Calculated properties

## pristine am-InGaZnO₄ surface, surface Ga atom (bonded to 3 O; 2.5 Å below the adsorbate-free surface's top heavy atom) beside reacted Si2H6 (split into H3OSi (with O from the slab, with no bond to the surface) and SiH3 (on O)), coverage 0.86 per nm²
r²SCAN ΔSCF on r²SCAN+rVV10 geometries results
remark: its lab check passed, but had no case like this; one small patch, and a learned potential made the glass; other products may be lower
core-level Ga 2p3/2 binding-energy shift (relative to the substrate's own line): -0.13 eV
initial-state part of the Ga 2p3/2 shift (relative to the substrate's own line): 0.29 eV
final-state (screening) part of the Ga 2p3/2 shift (relative to the substrate's own line): -0.42 eV

## α-quartz SiO₂, osmium-on-silicon substitution, net spin 2 μB at charge 0 and 3 μB at charge -1, in a metastable form at charge 0
HISS results
remark: a lower electronic state was found; such values missed their lab check
relaxation energy (charge 0, from the geometry of charge -1): 1.48 eV
Huang Rhys factor (charge 0, from the geometry of charge -1): 40
effective phonon energy (charge 0, along the 0/-1 configuration coordinate): 31 meV
relaxation energy (charge -1, from the geometry of charge 0): 1.49 eV
Huang Rhys factor (charge -1, from the geometry of charge 0): 38
effective phonon energy (charge -1, along the 0/-1 configuration coordinate): 33 meV